Calculated properties

At the DFT (PBE) level, CsNbCl3 (space group P6_3/mmc) shows a volume per atom of 29.4 Å3/atom.

At the r2SCAN+U level, MnPtO4 (space group I4_1md) shows a volume per atom of 10.1 Å3/atom.